a-In₂O₃, O atom (bonded to 3 In; 3.79 Å from the defect) at an O vacancy (charge 0; the missing O was bonded to 3 In; nearest metals In at 1.7 Å, In at 2.0 Å, In at 2.6 Å, In at 3.8 Å and In at 3.8 Å) by HSE06 on r2SCAN geometries (remark: such values missed their lab check; a learned potential made the glass; it may ionize in a larger cell) -> ¹⁷O C_Q 3.92 MHz
atomic Sc adsorbed on Al/Sc-terminated Al3Sc(111) precovered with 13.8 Al per nm², 1.16 nm² cell by optB88-vdW//rev-vdW-DF2 (remark: the same calculation in rev-vdW-DF2 missed its lab check on clean surfaces) -> formation energy with solid elemental Sc as reference 0.68 eV, ΔE_ads relative to the clean surface (positive = weaker adsorption) 0.23 eV
Ru-site P at the [11̄0] symmetric tilt Σ3 (112) grain boundary in CsCl-type RuAl, segregation site: most open Ru, boundary area per solute atom = 0.87 nm² by r2SCAN meta-GGA (remark: not checked against measurements; the host has moments that may be an artifact) -> ΔE_seg from a substitutional site in bulk RuAl (negative = attractive) -0.40 eV
In-Ga-Zn oxide (amorphous, 1:3:2 metal atomic ratio), Zn atom (bonded to 4 O; 3.51 Å from the defect) at an O vacancy holding one H (charge +1; as H on metal; the missing O was bonded to 3 Ga; nearest metals Ga at 1.7 Å, Ga at 2.0 Å, Ga at 2.2 Å, Ga at 3.5 Å and Ga at 3.5 Å) by HSE06 on r2SCAN geometries (remark: such values missed their lab check; a learned potential made the glass) -> C_Q(⁶⁷Zn) 25.3 MHz
6-atom Ni nanocluster on a single-layer 1T-HfS₂ nanosheet, energetically preferred flat adsorption geometry by r2SCAN+rVV10 (remark: the flat form isn't level) -> shortest Ni-Ni distance in the cluster 2.36 Å, shortest distance to a surface S atom 2.11 Å, Σq_Bader over the cluster atoms 0.80 e, ms of the cluster (Hirshfeld, net) 0.0 μB, adhesion energy from a single-point free-cluster reference at the supported geometry (positive if bound) 13.70 eV
amorphous SiO₂ surface bearing 4.1 OH groups per nm², reaction O-H* + HfCpCl3 → O-Hf(C5H5)Cl2* + HCl (HfCpCl3 = trichloro(cyclopentadienyl)hafnium) at a full inhibitor layer of bis(dimethylamino)dimethylsilane (bound by SiMe2(NMe2)2 + H* → SiC4H12N* + C2H7N; 2.1 per nm²), 1.45 nm² supercell, gas pressure 10 Pa by transition-state theory on ωB97M-V//r2SCAN+rVV10 (remark: not checked against measurements; one patch of a glass that a learned potential made; the slab has a lower form; with estimated vibrations) -> log10 of the net rate per site in s⁻¹ at 150 °C, for this reaction in the absence of competing ones -4.1, log10 of the net rate per site in s⁻¹ at 250 °C, for this reaction in the absence of competing ones -3.9, log10 of the net rate per site in s⁻¹ at 350 °C, for this reaction in the absence of competing ones -3.7
the reaction Ni(CO)3* → Ni(CO)2* + CO* on Ni-terminated δ-Ni2Si(100) (axes b < a < c) by optB88-vdW//rev-vdW-DF2 (remark: this method puts whole depositions too far uphill) -> energy of reaction with all species adsorbed separately -0.18 eV
gas-phase ion-pair formation e⁻ + Ta(NtBu)(NEtMe) → Ta(NEtMe)⁻ + NtBu⁺ (rearranged) + e⁻ by B2GP-PLYP-D3(BJ)//ωB97X-D3(BJ) (remark: not checked against measurements) -> thermochemical onset at 0 K 12.23 eV
amorphous In-Ga-Zn oxide (In:Ga:Zn = 1:3:6), Zn atom (bonded to 4 O; 2.47 Å from the defect) at an O vacancy holding two H (charge +2; as one H on metal and a hydroxyl; the missing O was bonded to 1 Ga and 3 Zn; nearest metals Ga at 1.8 Å, Zn at 2.1 Å, Zn at 2.3 Å, Zn at 2.8 Å and Zn at 3.3 Å) by r2SCAN meta-GGA (remark: not checked against measurements; a learned potential made the glass; the structure isn't a minimum in HSE06; without the cell's charged background, about 0.2 eV higher per unit of positive charge; with the core hole its sign may differ) -> initial-state Zn 1s core-level binding energy shift relative to the Zn average in the defect-free film -0.01 eV, Zn 1s binding energy shift without final-state effects, relative to the same atom in the absence of the defect 0.08 eV
SiO₂/Si(001) interface, Si atom (bonded to 3 O at 1.61 to 1.62 Å and 1 Si at 2.40 Å; 0.1 Å into the Si from the interface) in a stack by r2SCAN ΔSCF on HSE06 geometries (remark: atoms' shifts narrowly missed their lab check; one small model of the interface; the frozen core made Si's shifts 12% too large in test molecules) -> ΔEB(Si 2p) referenced to the average line position inside the silicon 2.36 eV
free-standing monolayer h-BN with a Stone-Wales defect and one adsorbed Sb atom, where the adatom comes to rest from above, 2D periodic sheet model with 72 atoms by r2SCAN+rVV10 (remark: the atom heals the defect) -> E_HOMO − E_vac (atom side) -4.06 eV, lowest unoccupied molecular orbital (LUMO) energy with respect to the vacuum on the atom's side of the sheet -3.32 eV
a C dangling bond (backed by three Si) near the interface of SiO2 on the polar faces of 4H-SiC (model 2), 0.9 Å into the 4H-SiC from interface 2, the C face, (000-1), of 4H-SiC against SiO2 by TASK (remark: one site in one model; one charge is only metastable; the same calculation in HSE06 failed its lab check) -> position of the +1/0 charge transition level relative to the valence-band maximum of 4H-SiC -0.40 eV
amorphous HfO₂ bearing 6.7 OH groups per square nanometer, surface O atom (bonded to H and Hf, and to Hf of the adsorbate; level with the adsorbate-free surface's top heavy atom; one of 2 alike) beside intact adsorbed HfI4, 0.84 nm⁻² coverage by HSE06 ΔSCF on r2SCAN+rVV10 geometries (remark: its lab check passed, but had no case like this; one small patch, and a learned potential made the glass) -> O 1s binding energy (referenced to the vacuum level of the adsorbate-free surface, calibrated to one measured line) 536.46 eV, ΔBE(O 1s) vs. the substrate peak 2.11 eV
HCO adsorbed on the (0001) face of ruthenium with an existing adlayer of 1.3 EtCp/nm², supercell area of 1.59 nm² by RPBE//rev-vdW-DF2 (remark: the same calculation in rev-vdW-DF2 missed its lab check on clean surfaces; an adsorbed state may be short-lived) -> E_f [CH₄(g)/H₂O(g)/H₂(g) reference] 1.85 eV
B substituting for Si at the coincidence interface of tetragonal MoSi2(110) with Si-terminated 3C-SiC(111), one solute atom per 0.71 nm², with SiC strained -2% and -2.3% to fit a 4:9 surface-cell match at 0.1° rotation by RPBE (remark: the same calculation in r2SCAN missed its lab check; an idealized interface, with no sites tried inside the SiC) -> Rice-Wang strengthening energy per solute atom (positive = strengthening, negative = embrittling), solute remaining on the MoSi₂ surface 0.01 eV
CHNCH* → HCN* + CH* on Al/Ir-terminated IrAl(110) by RPBE//rev-vdW-DF2 (remark: not checked against measurements) -> energy of reaction with all species adsorbed separately 0.64 eV
bare W(110), reaction [C6H5N]H* + Mo(NtBu)2(NMe2)2 → [C6H5N]Mo(NtBu)2(NMe2)* + HNMe2 (Mo(NtBu)2(NMe2)2 = bis(tert-butylimido)bis(dimethylamido)molybdenum) at a full inhibitor layer of aniline (bound by aniline → C6H6N* + ½ H2; 2.0 per nm²), 1.48 nm² cell, gas at 10 Pa by transition-state theory on optB88-vdW//r2SCAN+rVV10 (remark: not checked against measurements; from a constrained structure, not a true saddle; with estimated vibrations) -> Arrhenius Ea of the reaction from the adsorbed state at 250 °C 0.25 eV, log10(k/s⁻¹) from the adsorbed state at 250 °C 6.9, lg(k_rev/s⁻¹), T = 250 °C 8.9, log10 of the probability of reaction per gas-surface collision at 250 °C -1.6
gaseous Pt(MeCp)Me3, name: trimethyl(methylcyclopentadienyl)platinum by binary-encounter-Bethe (BEB) theory on Hartree-Fock orbitals with an ωB97M-V threshold (remark: not checked against measurements; Hartree-Fock's electronic state may differ from DFT's) -> maximum total electron-impact ionization cross section 28.3 Å², electron energy at which the ionization cross section peaks 74 eV
the gas-phase reaction Li(tfac) → Li + tfac, tfac: trifluoroacetylacetonato by a collision-limit estimate on ωB97M-V//PBE0-D3(BJ) (remark: not checked against measurements) -> upper-bound log10 k(p→∞) at 200 °C, with k in s⁻¹ -38.5, upper-bound log10 k(p→∞) at 300 °C, with k in s⁻¹ -28.8, upper-bound log10 k(p→∞) at 400 °C, with k in s⁻¹ -22.0
methylated silica glass (SiCOH) with three Si atoms for every two methyl groups (simulation cell Si₂₇C₁₈O₄₅H₅₄), one Xe atom by r2SCAN+rVV10 (remark: not checked against measurements; the glass is a bond-switching model) -> incorporation energy at the lowest-energy site (relative to the isolated gas species, negative if bound, median of 5 supercells) -0.22 eV, solution energy E_sol including ZPE at the lowest-energy site (vs. the free gas, negative = bound, median of 5 cells) -0.21 eV
isolated In⁰–Hf⁰ atom pair, lowest-energy state found, with respect to the isolated atoms by scalar-relativistic Hartree-Fock (remark: not checked against measurements) -> interaction energy at a separation of 0.9 Å 422.4 eV, interaction energy at a separation of 1 Å 265.7 eV
reaction Ti(CH3CH(CH2)CH3)F3* → Ti(CH3C(CH2)CH3)F3* + H* on Al-terminated γ-TiAl(110) by RPBE//rev-vdW-DF2 (remark: the barrier may be too low, as DFT didn't follow the whole path) -> Ea from the adsorbed reactant 0.60 eV
Al adatom on Al/Nb-terminated D022 Al3Nb(112), ideal bulk termination by DFT (PBEsol) (remark: the same calculation in r2SCAN missed its lab check on pure metals' adatoms; uses lower magnetic states in which it wasn't relaxed) -> energy barrier to migration parallel to [111̄] 0.21 eV, Q∥ (E_f + Em) for diffusion parallel to [111̄], stoichiometric crystal at 300 °C 1.02 eV, migration energy Em for motion across [111̄] 0.30 eV, Q⊥ (E_f + Em) for diffusion perpendicular to [111̄], stoichiometric crystal at 300 °C 1.10 eV
ion-pair production in the gas phase (e + CHBr → CBr⁺ + H⁻ + e) by r2SCAN-D4//ωB97X-D3(BJ) (remark: not checked against measurements; a ground state's spin is unsure) -> thermochemical onset at 0 K 11.67 eV